Simulation summary

| Compound | System | Functional | Remark | Binding energy of occupied level 16, counted from the highest, with levels of like energy grouped [eV] | Binding energy of occupied level 17, counted from the highest, with levels of like energy grouped [eV] | Binding energy of occupied level 18, counted from the highest, with levels of like energy grouped [eV] | Binding energy of occupied level 19, counted from the highest, with levels of like energy grouped [eV] | Binding energy of occupied level 20, counted from the highest, with levels of like energy grouped [eV] |
|---|---|---|---|---|---|---|---|---|
| gaseous BCl2(OSiMe3) | name: dichloro(trimethylsiloxy)borane | G0W0@ωB97X-D3(BJ)//ωB97X-D3(BJ) | not checked against measurements | 22.5 | 23.4 | 25.2 | 26.0 | 31.7 |